Calculated properties

Boltzmann equation in PET-MAD, on a structure that the potential relaxed and DFT didn't predicts that trigonal CuScS2 (space group P3m1) (temperature: 300) has a mean lattice thermal conductivity at 300 K by the Boltzmann equation in a learned potential of 4.41 W/(m K), a lattice thermal conductivity in its best direction at 300 K by the Boltzmann equation in a learned potential of 4.77 W/(m K), a lattice thermal conductivity in its worst direction at 300 K by the Boltzmann equation in a learned potential of 3.69 W/(m K), a ratio of the best direction's lattice thermal conductivity to the worst's at 300 K by the Boltzmann equation in a learned potential of 1.29, a mean lattice thermal conductivity with one isotope of each element at 300 K by the Boltzmann equation in a learned potential of 4.43 W/(m K) and a mean width of the phonons, as a share of their frequency, at 300 K by the Boltzmann equation in a learned potential of 2.96 %. Boltzmann equation in PET-OMat, on a structure that the potential relaxed and DFT didn't predicts that rhombohedral Ba6Mn5O15 (space group R32) (temperature: 300) has a mean lattice thermal conductivity at 300 K by the Boltzmann equation in a learned potential of 1.21 W/(m K), a lattice thermal conductivity in its best direction at 300 K by the Boltzmann equation in a learned potential of 1.89 W/(m K), a lattice thermal conductivity in its worst direction at 300 K by the Boltzmann equation in a learned potential of 0.88 W/(m K), a ratio of the best direction's lattice thermal conductivity to the worst's at 300 K by the Boltzmann equation in a learned potential of 2.15, a mean lattice thermal conductivity with one isotope of each element at 300 K by the Boltzmann equation in a learned potential of 1.21 W/(m K) and a mean width of the phonons, as a share of their frequency, at 300 K by the Boltzmann equation in a learned potential of 6.70 %. Boltzmann equation in PET-MAD, on a structure that the potential relaxed and DFT didn't gives tetragonal MgBeSi2As4 (space group I-42m) (temperature: 300) a mean lattice thermal conductivity at 300 K by the Boltzmann equation in a learned potential of 43.99 W/(m K), a lattice thermal conductivity in its best direction at 300 K by the Boltzmann equation in a learned potential of 47.77 W/(m K), a lattice thermal conductivity in its worst direction at 300 K by the Boltzmann equation in a learned potential of 36.44 W/(m K), a ratio of the best direction's lattice thermal conductivity to the worst's at 300 K by the Boltzmann equation in a learned potential of 1.31, a mean lattice thermal conductivity with one isotope of each element at 300 K by the Boltzmann equation in a learned potential of 44.57 W/(m K) and a mean width of the phonons, as a share of their frequency, at 300 K by the Boltzmann equation in a learned potential of 0.41 %. Boltzmann equation in PET-MAD, on a structure that the potential relaxed and DFT didn't predicts that tetragonal BaGe2As2 (space group P4_2mc) (temperature: 300) has a mean lattice thermal conductivity at 300 K by the Boltzmann equation in a learned potential of 1.47 W/(m K), a lattice thermal conductivity in its best direction at 300 K by the Boltzmann equation in a learned potential of 1.51 W/(m K), a lattice thermal conductivity in its worst direction at 300 K by the Boltzmann equation in a learned potential of 1.45 W/(m K), a ratio of the best direction's lattice thermal conductivity to the worst's at 300 K by the Boltzmann equation in a learned potential of 1.04, a mean lattice thermal conductivity with one isotope of each element at 300 K by the Boltzmann equation in a learned potential of 1.49 W/(m K) and a mean width of the phonons, as a share of their frequency, at 300 K by the Boltzmann equation in a learned potential of 1.65 %. Boltzmann equation in PET-MAD, on a structure that the potential relaxed and DFT didn't predicts that tetragonal LiAgCdSnSe4 (space group I-4) (temperature: 300) has a mean lattice thermal conductivity at 300 K by the Boltzmann equation in a learned potential of 1.44 W/(m K), a lattice thermal conductivity in its best direction at 300 K by the Boltzmann equation in a learned potential of 1.49 W/(m K), a lattice thermal conductivity in its worst direction at 300 K by the Boltzmann equation in a learned potential of 1.41 W/(m K), a ratio of the best direction's lattice thermal conductivity to the worst's at 300 K by the Boltzmann equation in a learned potential of 1.06, a mean lattice thermal conductivity with one isotope of each element at 300 K by the Boltzmann equation in a learned potential of 1.45 W/(m K) and a mean width of the phonons, as a share of their frequency, at 300 K by the Boltzmann equation in a learned potential of 3.41 %. Boltzmann equation in PET-MAD, on a structure that the potential relaxed and DFT didn't predicts that rhombohedral NaYHf2N4 (space group R-3m) (temperature: 300) has a mean lattice thermal conductivity at 300 K by the Boltzmann equation in a learned potential of 10.21 W/(m K), a lattice thermal conductivity in its best direction at 300 K by the Boltzmann equation in a learned potential of 13.76 W/(m K), a lattice thermal conductivity in its worst direction at 300 K by the Boltzmann equation in a learned potential of 3.13 W/(m K), a ratio of the best direction's lattice thermal conductivity to the worst's at 300 K by the Boltzmann equation in a learned potential of 4.40, a mean lattice thermal conductivity with one isotope of each element at 300 K by the Boltzmann equation in a learned potential of 10.27 W/(m K) and a mean width of the phonons, as a share of their frequency, at 300 K by the Boltzmann equation in a learned potential of 1.55 %. Boltzmann equation in PET-MAD, on a structure that the potential relaxed and DFT didn't predicts that YAlTeO6 (space group P312) (temperature: 300) has a mean lattice thermal conductivity at 300 K by the Boltzmann equation in a learned potential of 12.66 W/(m K), a lattice thermal conductivity in its best direction at 300 K by the Boltzmann equation in a learned potential of 13.41 W/(m K), a lattice thermal conductivity in its worst direction at 300 K by the Boltzmann equation in a learned potential of 11.16 W/(m K), a ratio of the best direction's lattice thermal conductivity to the worst's at 300 K by the Boltzmann equation in a learned potential of 1.20, a mean lattice thermal conductivity with one isotope of each element at 300 K by the Boltzmann equation in a learned potential of 12.80 W/(m K) and a mean width of the phonons, as a share of their frequency, at 300 K by the Boltzmann equation in a learned potential of 0.88 %. Boltzmann equation in PET-MAD, on a structure that the potential relaxed and DFT didn't predicts that MgP4 (space group P21/c) (temperature: 300) has a mean lattice thermal conductivity at 300 K by the Boltzmann equation in a learned potential of 7.63 W/(m K), a lattice thermal conductivity in its best direction at 300 K by the Boltzmann equation in a learned potential of 8.98 W/(m K), a lattice thermal conductivity in its worst direction at 300 K by the Boltzmann equation in a learned potential of 6.06 W/(m K), a ratio of the best direction's lattice thermal conductivity to the worst's at 300 K by the Boltzmann equation in a learned potential of 1.48, a mean lattice thermal conductivity with one isotope of each element at 300 K by the Boltzmann equation in a learned potential of 7.71 W/(m K) and a mean width of the phonons, as a share of their frequency, at 300 K by the Boltzmann equation in a learned potential of 1.11 %. Boltzmann equation in PET-MAD, on a structure that the potential relaxed and DFT didn't predicts that monoclinic CdV2O6 (cadmium metavanadate) (space group C2/m) (temperature: 300) has a mean lattice thermal conductivity at 300 K by the Boltzmann equation in a learned potential of 4.00 W/(m K), a lattice thermal conductivity in its best direction at 300 K by the Boltzmann equation in a learned potential of 6.51 W/(m K), a lattice thermal conductivity in its worst direction at 300 K by the Boltzmann equation in a learned potential of 2.39 W/(m K), a ratio of the best direction's lattice thermal conductivity to the worst's at 300 K by the Boltzmann equation in a learned potential of 2.72, a mean lattice thermal conductivity with one isotope of each element at 300 K by the Boltzmann equation in a learned potential of 4.01 W/(m K) and a mean width of the phonons, as a share of their frequency, at 300 K by the Boltzmann equation in a learned potential of 3.43 %. Boltzmann equation in PET-MAD, on a structure that the potential relaxed and DFT didn't gives TiGeO4 (space group Cmmm) (temperature: 300) a mean lattice thermal conductivity at 300 K by the Boltzmann equation in a learned potential of 17.70 W/(m K), a lattice thermal conductivity in its best direction at 300 K by the Boltzmann equation in a learned potential of 24.88 W/(m K), a lattice thermal conductivity in its worst direction at 300 K by the Boltzmann equation in a learned potential of 12.76 W/(m K), a ratio of the best direction's lattice thermal conductivity to the worst's at 300 K by the Boltzmann equation in a learned potential of 1.95, a mean lattice thermal conductivity with one isotope of each element at 300 K by the Boltzmann equation in a learned potential of 17.97 W/(m K) and a mean width of the phonons, as a share of their frequency, at 300 K by the Boltzmann equation in a learned potential of 2.47 %. Boltzmann equation in PET-OMat, on a structure that the potential relaxed and DFT didn't predicts that trigonal Fe4Ta2O9 (space group P-3c1) (temperature: 300, grain: 50) has a mean lattice thermal conductivity at 300 K by the Boltzmann equation in a learned potential of 3.29 W/(m K), a lattice thermal conductivity in its best direction at 300 K by the Boltzmann equation in a learned potential of 3.65 W/(m K), a lattice thermal conductivity in its worst direction at 300 K by the Boltzmann equation in a learned potential of 3.11 W/(m K), a ratio of the best direction's lattice thermal conductivity to the worst's at 300 K by the Boltzmann equation in a learned potential of 1.17, a mean lattice thermal conductivity with one isotope of each element at 300 K by the Boltzmann equation in a learned potential of 3.35 W/(m K) and a mean width of the phonons, as a share of their frequency, at 300 K by the Boltzmann equation in a learned potential of 4.04 %. Boltzmann equation in PET-OMat, on a structure that the potential relaxed and DFT didn't predicts that tetragonal CuPdO2 (space group P4_2/mmc) (temperature: 300) has a mean lattice thermal conductivity at 300 K by the Boltzmann equation in a learned potential of 30.03 W/(m K), a lattice thermal conductivity in its best direction at 300 K by the Boltzmann equation in a learned potential of 33.47 W/(m K), a lattice thermal conductivity in its worst direction at 300 K by the Boltzmann equation in a learned potential of 28.31 W/(m K), a ratio of the best direction's lattice thermal conductivity to the worst's at 300 K by the Boltzmann equation in a learned potential of 1.18, a mean lattice thermal conductivity with one isotope of each element at 300 K by the Boltzmann equation in a learned potential of 31.06 W/(m K) and a mean width of the phonons, as a share of their frequency, at 300 K by the Boltzmann equation in a learned potential of 1.01 %. Boltzmann equation in PET-MAD, on a structure that the potential relaxed and DFT didn't predicts that Ca2AuP (space group P21/m) (temperature: 300) has a mean lattice thermal conductivity at 300 K by the Boltzmann equation in a learned potential of 2.26 W/(m K), a lattice thermal conductivity in its best direction at 300 K by the Boltzmann equation in a learned potential of 2.36 W/(m K), a lattice thermal conductivity in its worst direction at 300 K by the Boltzmann equation in a learned potential of 2.13 W/(m K), a ratio of the best direction's lattice thermal conductivity to the worst's at 300 K by the Boltzmann equation in a learned potential of 1.11, a mean lattice thermal conductivity with one isotope of each element at 300 K by the Boltzmann equation in a learned potential of 2.27 W/(m K) and a mean width of the phonons, as a share of their frequency, at 300 K by the Boltzmann equation in a learned potential of 2.14 %. Boltzmann equation in PET-MAD, on a structure that the potential relaxed and DFT didn't predicts that hexagonal AlNb3O6 (space group P6_322) (temperature: 300) has a mean lattice thermal conductivity at 300 K by the Boltzmann equation in a learned potential of 22.04 W/(m K), a lattice thermal conductivity in its best direction at 300 K by the Boltzmann equation in a learned potential of 26.60 W/(m K), a lattice thermal conductivity in its worst direction at 300 K by the Boltzmann equation in a learned potential of 12.92 W/(m K), a ratio of the best direction's lattice thermal conductivity to the worst's at 300 K by the Boltzmann equation in a learned potential of 2.06, a mean lattice thermal conductivity with one isotope of each element at 300 K by the Boltzmann equation in a learned potential of 22.25 W/(m K) and a mean width of the phonons, as a share of their frequency, at 300 K by the Boltzmann equation in a learned potential of 0.74 %. Boltzmann equation in PET-MAD, on a structure that the potential relaxed and DFT didn't predicts that orthorhombic Mg2CdZnSb8 (space group C222) (temperature: 300) has a mean lattice thermal conductivity at 300 K by the Boltzmann equation in a learned potential of 1.83 W/(m K), a lattice thermal conductivity in its best direction at 300 K by the Boltzmann equation in a learned potential of 2.09 W/(m K), a lattice thermal conductivity in its worst direction at 300 K by the Boltzmann equation in a learned potential of 1.42 W/(m K), a ratio of the best direction's lattice thermal conductivity to the worst's at 300 K by the Boltzmann equation in a learned potential of 1.47, a mean lattice thermal conductivity with one isotope of each element at 300 K by the Boltzmann equation in a learned potential of 1.85 W/(m K) and a mean width of the phonons, as a share of their frequency, at 300 K by the Boltzmann equation in a learned potential of 1.54 %. Boltzmann equation in PET-MAD, on a structure that the potential relaxed and DFT didn't gives orthorhombic Ga3AlN4 (space group Pmn2_1) (temperature: 300) a mean lattice thermal conductivity at 300 K by the Boltzmann equation in a learned potential of 121.87 W/(m K), a lattice thermal conductivity in its best direction at 300 K by the Boltzmann equation in a learned potential of 122.54 W/(m K), a lattice thermal conductivity in its worst direction at 300 K by the Boltzmann equation in a learned potential of 120.69 W/(m K), a ratio of the best direction's lattice thermal conductivity to the worst's at 300 K by the Boltzmann equation in a learned potential of 1.02, a mean lattice thermal conductivity with one isotope of each element at 300 K by the Boltzmann equation in a learned potential of 130.14 W/(m K) and a mean width of the phonons, as a share of their frequency, at 300 K by the Boltzmann equation in a learned potential of 0.34 %. Boltzmann equation in PET-MAD, on a structure that the potential relaxed and DFT didn't gives Ge3N4 (space group P63/m) (temperature: 300) a mean lattice thermal conductivity at 300 K by the Boltzmann equation in a learned potential of 55.92 W/(m K), a lattice thermal conductivity in its best direction at 300 K by the Boltzmann equation in a learned potential of 100.94 W/(m K), a lattice thermal conductivity in its worst direction at 300 K by the Boltzmann equation in a learned potential of 33.41 W/(m K), a ratio of the best direction's lattice thermal conductivity to the worst's at 300 K by the Boltzmann equation in a learned potential of 3.02, a mean lattice thermal conductivity with one isotope of each element at 300 K by the Boltzmann equation in a learned potential of 65.04 W/(m K) and a mean width of the phonons, as a share of their frequency, at 300 K by the Boltzmann equation in a learned potential of 0.23 %. Boltzmann equation in PET-MAD, on a structure that the potential relaxed and DFT didn't predicts that rhombohedral RhIrS3 (space group R-3) (temperature: 300) has a mean lattice thermal conductivity at 300 K by the Boltzmann equation in a learned potential of 15.67 W/(m K), a lattice thermal conductivity in its best direction at 300 K by the Boltzmann equation in a learned potential of 15.94 W/(m K), a lattice thermal conductivity in its worst direction at 300 K by the Boltzmann equation in a learned potential of 15.54 W/(m K), a ratio of the best direction's lattice thermal conductivity to the worst's at 300 K by the Boltzmann equation in a learned potential of 1.03, a mean lattice thermal conductivity with one isotope of each element at 300 K by the Boltzmann equation in a learned potential of 15.75 W/(m K) and a mean width of the phonons, as a share of their frequency, at 300 K by the Boltzmann equation in a learned potential of 0.45 %. Boltzmann equation in PET-MAD, on a structure that the potential relaxed and DFT didn't gives tetragonal LiNbOF4 (space group P4/n) (temperature: 300) a mean lattice thermal conductivity at 300 K by the Boltzmann equation in a learned potential of 2.31 W/(m K), a lattice thermal conductivity in its best direction at 300 K by the Boltzmann equation in a learned potential of 4.21 W/(m K), a lattice thermal conductivity in its worst direction at 300 K by the Boltzmann equation in a learned potential of 1.37 W/(m K), a ratio of the best direction's lattice thermal conductivity to the worst's at 300 K by the Boltzmann equation in a learned potential of 3.08, a mean lattice thermal conductivity with one isotope of each element at 300 K by the Boltzmann equation in a learned potential of 2.32 W/(m K) and a mean width of the phonons, as a share of their frequency, at 300 K by the Boltzmann equation in a learned potential of 5.03 %. Boltzmann equation in PET-OMat, on a structure that the potential relaxed and DFT didn't gives orthorhombic SrCr2VO6 (space group Cmc2_1) (temperature: 300) a mean lattice thermal conductivity at 300 K by the Boltzmann equation in a learned potential of 6.67 W/(m K), a lattice thermal conductivity in its best direction at 300 K by the Boltzmann equation in a learned potential of 8.94 W/(m K), a lattice thermal conductivity in its worst direction at 300 K by the Boltzmann equation in a learned potential of 2.80 W/(m K), a ratio of the best direction's lattice thermal conductivity to the worst's at 300 K by the Boltzmann equation in a learned potential of 3.20, a mean lattice thermal conductivity with one isotope of each element at 300 K by the Boltzmann equation in a learned potential of 6.69 W/(m K) and a mean width of the phonons, as a share of their frequency, at 300 K by the Boltzmann equation in a learned potential of 1.56 %. Boltzmann equation in PET-OMat, on a structure that the potential relaxed and DFT didn't gives orthorhombic CsRbIr2Ta2O12 (space group Imm2) (temperature: 300) (remark: without scattering by spins) a mean lattice thermal conductivity at 300 K by the Boltzmann equation in a learned potential of 1.17 W/(m K), a lattice thermal conductivity in its best direction at 300 K by the Boltzmann equation in a learned potential of 1.30 W/(m K), a lattice thermal conductivity in its worst direction at 300 K by the Boltzmann equation in a learned potential of 1.07 W/(m K), a ratio of the best direction's lattice thermal conductivity to the worst's at 300 K by the Boltzmann equation in a learned potential of 1.22, a mean lattice thermal conductivity with one isotope of each element at 300 K by the Boltzmann equation in a learned potential of 1.17 W/(m K) and a lattice thermal conductivity along a at 300 K by the Boltzmann equation in a learned potential of 1.30 W/(m K). Boltzmann equation in PET-MAD, on a structure that the potential relaxed and DFT didn't gives monoclinic MgTiSb2O8 (space group P2) (temperature: 300, grain: 20) a mean lattice thermal conductivity at 300 K by the Boltzmann equation in a learned potential of 11.91 W/(m K), a lattice thermal conductivity in its best direction at 300 K by the Boltzmann equation in a learned potential of 14.58 W/(m K), a lattice thermal conductivity in its worst direction at 300 K by the Boltzmann equation in a learned potential of 10.44 W/(m K), a ratio of the best direction's lattice thermal conductivity to the worst's at 300 K by the Boltzmann equation in a learned potential of 1.40, a mean lattice thermal conductivity with one isotope of each element at 300 K by the Boltzmann equation in a learned potential of 11.98 W/(m K) and a mean width of the phonons, as a share of their frequency, at 300 K by the Boltzmann equation in a learned potential of 1.20 %. Boltzmann equation in PET-MAD, on a structure that the potential relaxed and DFT didn't predicts that TiAgIn (space group F-43m) (temperature: 300) has a mean lattice thermal conductivity at 300 K by the Boltzmann equation in a learned potential of 6.08 W/(m K), a lattice thermal conductivity in its best direction at 300 K by the Boltzmann equation in a learned potential of 6.08 W/(m K), a lattice thermal conductivity in its worst direction at 300 K by the Boltzmann equation in a learned potential of 6.08 W/(m K), a ratio of the best direction's lattice thermal conductivity to the worst's at 300 K by the Boltzmann equation in a learned potential of 1.00, a mean lattice thermal conductivity with one isotope of each element at 300 K by the Boltzmann equation in a learned potential of 6.11 W/(m K) and a mean width of the phonons, as a share of their frequency, at 300 K by the Boltzmann equation in a learned potential of 1.50 %. Boltzmann equation in PET-MAD, on a structure that the potential relaxed and DFT didn't predicts that orthorhombic NiPdO2 (space group Pmmm) (temperature: 300) has a mean lattice thermal conductivity at 300 K by the Boltzmann equation in a learned potential of 108.42 W/(m K), a lattice thermal conductivity in its best direction at 300 K by the Boltzmann equation in a learned potential of 127.72 W/(m K), a lattice thermal conductivity in its worst direction at 300 K by the Boltzmann equation in a learned potential of 98.68 W/(m K), a ratio of the best direction's lattice thermal conductivity to the worst's at 300 K by the Boltzmann equation in a learned potential of 1.29, a mean lattice thermal conductivity with one isotope of each element at 300 K by the Boltzmann equation in a learned potential of 125.29 W/(m K) and a mean width of the phonons, as a share of their frequency, at 300 K by the Boltzmann equation in a learned potential of 0.40 %.